DFT results

Formula; Space group; Theory; Density of states within about 0.4 eV of the Fermi level [states/eV per atom]
Ba2Al4Si3Ge; C222, orthorhombic; r2SCAN+SOC; 0.303